Computed values

Compound, Space group, Case, Theory, Remark, Result
out-diffusion of fluorine at the Al-terminated (001) surface of θ-CuAl₂, -, "adsorbed fluorine at 5.5 atoms per nm² (4 per cell), only the most loosely bound atom below the surface, moving from its most favorable site between 2.15 and 5 Å deep to the most favorable one at most 2.15 Å deep", rev-vdW-DF2, "not checked against measurements; not the effective barrier, as the route passes a lower minimum that would trap the atom", "energy of the saddle point relative to the starting site, without zero-point energy 1.25 eV"
amorphous oxide of Ga and Zn in the atomic ratio 2:1, -, "O atom (neighbours Ga at 1.86 Å (which has 4 O), Ga at 1.88 Å (4 O), Zn at 1.95 Å (4 O); 2.94 Å from the defect) at an O vacancy (charge +2; the missing O was bonded to 2 Ga and 1 Zn; nearest metals Ga at 2.3 Å, Ga at 2.5 Å, Ga at 2.6 Å, Zn at 3.1 Å and Ga at 3.4 Å), broadened by 1 eV, energy scale aligned to the experimental peak of ZnO", r2SCAN with a full core hole, such values missed their lab check; a learned potential made the glass, O K-edge absorption threshold (taken at a cross-section of 0.25 Mb) 532.41 eV; intensity-weighted mean energy of the O K-edge absorption (528–548 eV) 538.81 eV; O K-edge XANES peak energy (peak 1 of 3) 534.0 eV; energy of the 2nd of 3 peaks in the O K-edge XANES 537.4 eV; oxygen K-edge NEXAFS peak position (3rd peak out of 3) 539.6 eV
bare Cu(100), -, "surface Cu atom (bonded to 9 Cu, and to N of the adsorbate; 0.3 Å above the adsorbate-free surface's top heavy atom; one of 2 alike) beside intact adsorbed HfCp(NMe2)3, coverage 0.99 per nm²", r2SCAN on r2SCAN+rVV10 geometries, -, "Bader effective charge of copper in the ground state 0.12 e; Bader charge on core-ionised Cu, counting the hole's positive charge 0.60 e"
MoC (molybdenum monocarbide), P-6m2, "vacancy-assisted Pd migration, substituting for C, as a complex with a vacant C site", r²SCAN, -, Bader charge on Pd at the saddle point -0.40 e; m_Pd at the TS 0 μB; saddle-point relaxation volume 15.0 Å3; shortest Pd-C interatomic distance at the saddle point 2.11 Å; shortest Pd-Mo interatomic distance at the saddle point 2.26 Å
Ge incorporated in place of Hf in a stack of (010)-oriented monoclinic HfO₂ between (110)-oriented molybdenum electrodes with 5.6 additional O per nm², -, "z = 2.8 Å from the electrode's outer plane, interface 1, 7 O coordination, 9.4×10¹³ cm⁻²", LAK, one site in one model; includes another atom's leaving its site; not checked against measurements, E_form at the electrode EF (vs. Ge and hcp Hf) 5.89 eV
amorphous In-Ga-Zn-O (In:Ga:Zn = 5:1:6), -, "H atom (of a hydroxyl; nearest O at 0.981 and 1.87 Å; its O has Zn at 2.02 Å (which has 4 O), Zn at 2.04 Å (5 O), In at 2.42 Å (5 O)) at interstitial H (charge -1; as a hydroxyl; nearest metals Zn at 2.3 Å, Zn at 2.6 Å, In at 2.7 Å, In at 2.9 Å and In at 2.9 Å)", LAK on r2SCAN geometries, "such values missed their lab check, which had only other elements; a learned potential made the glass; it may ionize in a larger cell; metals trap two of the electrons, and in HSE06 such forms are almost never as stable as charge +1; includes a lasting rearrangement of the glass", quadrupolar coupling C_Q(²H) 0.246 MHz; quadrupole asymmetry parameter η 0.07
clean AlN(10-10), -, "ordered monolayer of the phosphonic acid C6H6F9O3P (R-PO(OH)2 → RPO3H* + H*, R = 1H,1H,2H,2H-perfluorohexyl, H* on a surface anion)", optB88-vdW on rev-vdW-DF2 geometries, "not checked against measurements; a small difference, which magnifies errors; at one density or more, protons moved, so the layer isn't quite the equation's product", "incremental reaction energy per added molecule (2.16 → 2.59 nm⁻², negative if exothermic) -6.5 eV; incremental reaction energy per added molecule (2.59 → 3.24 nm⁻², negative if exothermic) -8.2 eV"
bimolecular gas-phase abstraction step CF₃ + AlH(CH₃)₂ → CHF₃ + Al(CH₃)₂, -, -, transition-state theory with Eckart tunneling on CCSD(T)//ωB97X-D3(BJ), this method's rates of abstraction were about tenfold off measurements, log10 of the high-pressure-limit rate constant (cm³ molecule⁻¹ s⁻¹) at 100 °C -15.8; log10 of the high-pressure-limit rate constant (cm³ molecule⁻¹ s⁻¹) at 200 °C -15.4; log10 of the high-pressure-limit rate constant (cm³ molecule⁻¹ s⁻¹) at 300 °C -15.2; log10 of the high-pressure-limit rate constant (cm³ molecule⁻¹ s⁻¹) at 400 °C -14.9
amorphous TiN with one added Mg atom, -, "relaxed from the largest voids, site-averaged", RPBE on r2SCAN geometries, "the same calculation in r2SCAN missed its lab check; a learned potential made the glass; an estimate, as the glass settled further at some sites; single hops understate the barrier to diffusion", "solution energy at the saddle point of the lowest-barrier hop, relative to bulk Mg 1.97 eV"
first-order saddle point on the gas-phase protolysis pathway from Ta(CH₃)₂(OH)Cl₂ + H₂O to Ta(CH₃)(OH)₂Cl₂ + CH₄, -, reaction path with 2S+1 = 1, ωB97X-D3(BJ), -, modulus of the imaginary frequency ω‡ 1316 cm⁻¹; d(Ta–H) of the additional bond between the reactants 2.06 Å; Ta-H Mayer bond order (extra bond between the reactants) 0.14; Hirshfeld group charge Q of the atoms originating from the first reactant 0.00 e
"Ni(tmeda)Cl₂ plus N₂H₄ thermal ALD route to Ni on Ni(111), precursor dosed first", -, "doses: 10 Pa for 2 s then 100 Pa for 10 s, with 5 s purges, tmeda: tetramethylethylenediamine", a mean-field microkinetic model on RPBE//rev-vdW-DF2 (worse than guessing on published processes), "this model missed its lab check; the model has no sink for the precursor's carbon, so any that stays limits growth; no sign that the precursor is stable; the precursor may be bound too weakly, as this method favours another spin; saturation is unsure, as dense layers rebuild the surface", "highest temperature of the ALD window, scanned from 50 to 400 °C 350 °C"
bare monoclinic-phase ZrO₂ (-111) substrate, -, "Cl atom (in Cl5W; bonded to W; Cl-W 2.27 Å; one of 2 alike) of reacted WCl6 (split into Cl5W (on O and Zr) and Cl (on Zr)), coverage 0.75 × 10¹⁴ cm⁻²", r2SCAN ΔSCF on r2SCAN+rVV10 geometries, "not checked against measurements; other products may be lower; less sure, as electrons probably drifted into a level that the hole pulls down", Cl 2p3/2 core-level shift (CLS) from the line of Cl bound to W in gas-phase WCl₆ -1.07 eV; screening contribution to the Cl 2p3/2 binding energy shift with respect to Cl bound to W in gaseous WCl₆ -1.10 eV
am-InGaZnO₄ with a surface OH concentration of 6.9 per nm², -, "In atom (bonded to 3 C, and to O of the surface) of intact adsorbed (3-dimethylaminopropyl)dimethylindium, coverage 0.86 × 10¹⁴ cm⁻²", r2SCAN ΔSCF on r2SCAN+rVV10 geometries, "not checked against measurements; one small patch, and a learned potential made the glass; the surface is metastable, as it has a lower form; partly dissociated, with a bond stretched by over 18%; a bond of the surface opens", core-level In 3d5/2 binding-energy shift (relative to In bonded to 3 C and N in gaseous InMe2(dmp)) -0.61 eV; initial-state part of the In 3d5/2 shift (relative to In bonded to 3 C and N in gaseous InMe2(dmp)) 0.18 eV; final-state (screening) part of the In 3d5/2 shift (relative to In bonded to 3 C and N in gaseous InMe2(dmp)) -0.79 eV
reaction Ru(EtCp)(dmpd)* → Ru(EtCp)* + dmpd* on Ru(10-15) precovered with 5.9 NH per nm², -, "1.69 nm² cell, dmpd: 2,4-dimethylpentadienyl", harmonic transition-state theory on RPBE//rev-vdW-DF2, "the layer rearranges into a higher form than its reference, and a lower one may exist; the search may have missed a lower arrangement of the layer; may be too fast, as any rise to the separated fragments isn't counted; the reactant is unbound in this method, so this means little", log₁₀ of the forward rate constant kf (s⁻¹) at 200 °C 5.8; log₁₀ of the forward rate constant kf (s⁻¹) at 300 °C 7.0; log₁₀ of the forward rate constant kf (s⁻¹) at 400 °C 7.9
first transition state in the aqueous oxidation of the Si-H bond of Si(SiH3)3-H (a cluster model of silicon) by HO2⁻, -, "4 further explicit waters, etchant at 1 mol/L, multistep oxidation; at this point: Si-O forms", ωB97M-V/SMD//B3LYP-D4, -, Si-H Wiberg bond order (bond to the leaving group) 0.83; IAO-derived charge of the silicon center 0.11 e; IAO charge on the leaving H -0.22 e; Si-O WBO (bond being formed) 0.16
clean anatase TiO₂(101), -, "Si atom (in Cl2HSi; bonded to H and 2 Cl, and to O of the surface) of reacted SiHCl3 (split into Cl2HSi (on O and Ti) and Cl (on Ti)), coverage 0.86 × 10¹⁴ cm⁻²", HSE06 ΔSCF on r2SCAN+rVV10 geometries, "its lab check passed, but had no case like this; other products may be lower", "Si 2p3/2 core ionization energy (relative to the vacuum level of the surface with no adsorbate, calibrated using one experimental peak) 108.33 eV"
prereaction complex for gas-phase formation of Mo(OOH)F₄ and HF from MoF₅ and H₂O₂ by protonolysis, -, total electron spin 1/2, ωB97X-D3(BJ), -, separation of the hydrogen and fluorine atoms between which the reaction forms a bond 1.88 Å; Mayer bond order for the hydrogen–fluorine bond established in the course of the reaction 0.05
polar orthorhombic HfO₂ (space group 29) with a cation-site Ce fraction of 12.5%, -, "(111) film, +2% biaxial strain, Hf₂₈Ce₄O₆₄ SQS cell, homogeneous polarization switching with polar and spacer layers interchanged", r2SCAN+rVV10, another path to the same state is lower, transition-state volume per cation 36.39 Å3; calculated VBM–CBM gap (at the transition state) 2.39 eV
"interfacial N dangling bond backed by three Ga, with H added, in HfO₂/GaN(0001)", -, "at a depth of 1.3 Å in GaN, measured from interface 2 between its N face (000-1) and HfO₂", HSE06, one site in one model, total spin magnetisation in charge state 0 0.00 μB
amorphous HfO₂ sandwiched between TiN(001) electrodes, -, N atom (bonded to 6 Ti at 2.06 to 2.13 Å; 3.5 Å from the defect's centre; 2.1 Å into the electrode from the electrode's outer plane) at interstitial H (3.2 Å into the electrode from the electrode's outer plane) in a stack, PBEsol ΔSCF on r2SCAN geometries, "atoms' shifts narrowly missed their lab check; one small model of the interface; the stack has a lower, rebuilt form", "N 1s chemical shift relative to the same atom in the absence of the defect -0.06 eV; N 1s core-level shift in the initial-state approximation, with respect to the same atom in the absence of the defect -0.04 eV; final-state (screening) contribution to the N 1s binding energy shift relative to the same atom in the defect-free structure -0.02 eV"
aqueous-phase reaction of OH⁻ and N(CH₃)₄⁺ with the silicon cluster model SiH₂(OH)-SiH₃ that breaks the Si–Si bond, -, "associative mechanism, 3 additional explicit waters, preformed etchant complex at 1 mol/L", ωB97M-V/SMD//B3LYP-D4, this method missed its lab check, activation free energy at 25 °C (largest rise from the reactants or any earlier minimum) 53.2 kJ mol⁻¹; base-10 logarithm of the per-bond Eyring rate in s⁻¹ at 25 °C and a pre-associated etchant concentration of 1 mol L⁻¹ 3.5
"elementary step SiH₂Cl₂(ads) → SiHCl₂(ads) + H(ads) on CsCl-structured RuSi(110) terminated by both Ru and Si, at PF₃ precoverage of 3.1 nm⁻²", -, 0.97 nm² surface supercell, r2SCAN+rVV10//rev-vdW-DF2, not checked against measurements; it may split as it lands, ΔrE for separately adsorbed species -0.21 eV
YAl₃N₄, Cm, "Pd_{Y} center, atomically ordered alloy", HSE06, a charge may not be stable, lowest stable defect charge state -3 e
Ta₂C (ditantalum carbide), P-3m1, Fe_{C} center, optB86b-vdW on r2SCAN geometries, -, "Fe site moment, m(Fe) 0 μB"
vacant oxygen site near the boundary between (11-20)-oriented ZnO and its amorphous Al₂O₃ overlayer, -, "interface 2, 3.9 Å into ZnO, 4×Zn coordination", TASK, one site in one model; the same calculation in HSE06 missed its lab check, defect transition level (+2/0) above EV of ZnO 0.55 eV
4H-carborundum, -, "nearest-neighbor C_{Si}–Fᵢ pair, Si_h site, net magnetic moment 1 μB at q = 0 and 0 μB at q = -1, not the lowest-energy form but a metastable one at q = -1", HISS, "one charge is never the lowest (negative U); the pair isn't bound at some charges; such barriers missed their lab check, and real ones can be far lower", "classical e⁻ capture barrier (CCD curve crossing, q_initial = 0) 0.04 eV; Marcus electron-capture barrier, q = 0 0.06 eV; Marcus barrier for valence-band hole capture by the -1 charge state 1.93 eV"
ZnO (zinc monoxide), -, "nearest-neighbor Al_{Zn}–Cu_{Zn} pair, charge 0, atom: O with 1 Al at 1.80 Å and 3 Zn at 2.02 to 2.03 Å, 1.8 Å from the defect", r²SCAN, -, ground-state partial charge on oxygen from Bader analysis -1.43 e; defect-induced change in the Bader charge on oxygen -0.16 e
reaction AlH3(N(CH3)3)* → AlH2(N(CH3)3)* + H* on Ir(111) precovered with 1.9 hfac per nm², -, "1.61 nm² cell, hfac: hexafluoroacetylacetonate", harmonic transition-state theory on rev-vdW-DF2, "this method missed its lab check on clean surfaces' barriers; may be too fast, as any rise to the separated fragments isn't counted", "log₁₀ of the reaction probability per gas-surface collision at 300 °C, without blocking by the layer 0.0"
"SiH₃(NiPr₂) on Cl-terminated Si(111), all top-layer Si dangling bonds capped by Cl", -, "molecular adsorption, coverage 0.87 nm⁻²", r2SCAN+rVV10, "not checked against measurements; the gap nearly closes, so it's sensitive to the cell and method", adsorption energy (negative if bound) -0.43 eV
prereaction complex for gas-phase formation of In(CH₃)F₂ and CH₄ from In(CH₃)₂F and HF by protonolysis, -, S = 0, ωB97M-V//ωB97X-D3(BJ), not checked against measurements, "H(298 K) − ΣH(free reactants, 298 K) -68.8 kJ mol⁻¹"
"initially bare monoclinic WO3(001), after replacing 3.7 O per nm² by S", -, 1.08 nm² cell, r2SCAN+rVV10, -, back bonds broken per computational cell 0
the second transition state in the aqueous cleavage of the Ti-O bond of Ti(OH)3-OTi(OH)3 (a cluster model of TiO2) by NH3, -, "3 further explicit waters, etchant at 1 mol/L, a path on which the metal first binds the new group; at this point: Ti-O breaks", ωB97M-V/SMD//B3LYP-D4, -, Ti-O Wiberg bond order (bond to the leaving group) 0.05; IAO-derived charge of the titanium center 1.38 e; IAO charge on the leaving O -0.72 e